Calculated properties

| formula | space group | system | functional | remark | result |
|---|---|---|---|---|---|
| tetragonal PtS (platinum(II) sulfide) | P4₂/m, tetragonal | Pᵢ center | r²SCAN, against HSE06's band edges | - | distance of the deepest charge transition level from the closer band edge 0.61 eV |
| TmCuSb2 | P4/nmm | - | r2SCAN | - | ρ 8.90 g/cm^3; signed distance to the hull of all other phases (positive above) 20 meV per atom; DOS(E_F) 0.29 per eV per atom |
| tetragonal Cd₂SnGeP₄(103) surface | I4̄, tetragonal | - | r2SCAN | - | surface formation energy 0.75 J m-2 |
| trigonal Zr₆CN | P3̄1c, trigonal | dilute-limit Ir incorporation | r2SCAN | - | Ir solution energy E_sol -1.19 eV; ΔH_sol(Ir) at saturation 1.10 eV; change in crystal volume on incorporating a single iridium impurity 13.5 Å³ |
| Be8AlSn7As16 | I-4 | - | r²SCANh | - | ρ 5.08 g/cm^3; signed distance to the hull of all other phases (positive above) 17 meV per atom |
| tetragonal Cu₂GaBSe₄ | I4̄, tetragonal | - | HSE06+D3 | - | ΔH_f -0.41 eV/atom |
| UHf4N5 | R-3m | (10-11) surface | r2SCAN | - | surface formation energy 2.35 J m-2 |
| monoclinic HfTe₃ (hafnium tritelluride) | P2₁/m, monoclinic | - | optB86b-vdW | - | ΔH_f -0.63 eV/atom |
| monoclinic MgZr₅N₆ | C2/m, monoclinic | - | r2SCAN | - | modulus of elasticity in shear 164 GPa; modulus of elasticity 403 GPa |
| rhombohedral Au₈Sc₇TiS₁₆ | R3̄m, rhombohedral | - | r²SCANh | - | highest magnetic moment on any atom 0.79 μB; saturation magnetisation μ_0M_s 0.00 T; ferromagnetic stabilization energy relative to the lowest competing magnetic order -1 meV per magnetic atom |
| Li2BeSiO4 | Pc | - | evGW0 | - | theoretical E_g 10.16 eV |
| delta′-strontium metasilicate(001) surface | - | - | DD-RSH-CAM, as a correction to r²SCAN+rVV10 | - | IP (DD-RSH-CAM) 9.00 eV; depth of the DD-RSH-CAM conduction band minimum below the vacuum level 0.17 eV |
| monoclinic HgGa₂Se₃ | P2₁/m, monoclinic | - | r²SCAN+D4 | - | magnetization M 0.00 μB per atom |
| hexagonal MgZnSn | P6₃mc, hexagonal | - | r2SCAN | - | ρ 5.47 g/cm^3; signed distance to the hull of all other phases (positive above) 65 meV per atom; crystal binding energy relative to isolated atoms 2.21 eV/atom; DOS(E_F) 0.24 per eV per atom |
| monoclinic HfTa₅C₆ | C2/m, monoclinic | - | PBEsol | - | compression modulus 329 GPa |
| W3B2 | Cmmm | - | PBEsol | - | modulus of elasticity in shear 200 GPa; modulus of elasticity 505 GPa |
| tetragonal MgPt₂Al | P4/mmm, tetragonal | - | r2SCAN | - | magnetization M 0.00 μB per atom |
| tetragonal As₃O₂S₃ | I4/mmm, tetragonal | - | r²SCAN+rVV10 | - | ΔH_f -0.33 eV/atom |
| La5N4F | Immm | (105) surface | r2SCAN | - | WF 2.26 eV |
| HoPtGa | Pnma | neutral Ho vacancy, Ho-rich | r2SCAN | - | defect formation energy 3.56 eV |
| hexagonal Sc₆CoSb₂ | P6̄2m, hexagonal | - | r²SCAN+rVV10 | - | highest magnetic moment on any atom 1.06 μB; saturation magnetisation μ_0M_s 0.20 T; unsigned degree of spin polarisation at E_F 39 %; ferromagnetic stabilization energy relative to the lowest competing magnetic order 64 meV per magnetic atom |
| C40 niobium digermanide(112̄1) surface | - | - | r2SCAN | on (11−21), with the saddle 0.10 eV below the gas | activation barrier E_a for dissociative adsorption of H₂O(g) calculated with the r2SCAN functional 0.00 eV |
| tetragonal BaPdSn₃ | I4mm, tetragonal | - | r2SCAN | - | modulus of elasticity in shear 28 GPa; modulus of elasticity 72 GPa |
| monoclinic Fe₂Co₁₃ | C2/m, monoclinic | - | r2SCAN | - | ΔH_f -0.01 eV/atom |
| bcc tungsten | - | dilute-limit Nb incorporation | r2SCAN | - | heat of solution of niobium on the tungsten sublattice -0.34 eV; W-site substitutional solution enthalpy of Nb at solute saturation -0.04 eV; relaxation volume of Nb on the W site 1.7 Å³ |
| cubic Hf₃Nb₃N | Fd3̄m, cubic | - | r2SCAN | - | magnetization M 0.00 μB per atom |
| monoclinic ZrTi₄N | C2/c, monoclinic | dilute-limit Cr incorporation | r2SCAN | - | Cr solution energy E_sol 0.49 eV; ΔH_sol(Cr) at saturation 0.49 eV; change in crystal volume on incorporating a single chromium impurity -6.3 Å³ |
| monoclinic Sr₄ZrSn₅O₁₆ | Cm, monoclinic | - | r²SCANh | - | magnetization M 0.00 μB per atom |
| tetragonal AgCu₂SbS₄ | I4̄2m, tetragonal | - | r2SCAN | - | ρ 4.83 g/cm^3; signed distance to the hull of all other phases (positive above) 18 meV per atom; crystal binding energy relative to isolated atoms 3.39 eV/atom |
| wolframite-type indium tantalate | - | - | DD-RSH-CAM with spin-orbit coupling | - | theoretical excess of the smallest direct bandgap over the fundamental bandgap at the DD-RSH-CAM level 0.16 eV |
| orthorhombic TiMoN₂(001) surface | Pmmn, orthorhombic | - | r2SCAN | - | surface formation energy 2.20 J m-2 |
| monoclinic Sr₂LaSbO₆ | P2₁/c, monoclinic | - | HSE06 | - | theoretical smallest valence-to-conduction band separation at the same k-point 5.72 eV; theoretical energy gap including spin-orbit interaction 5.51 eV |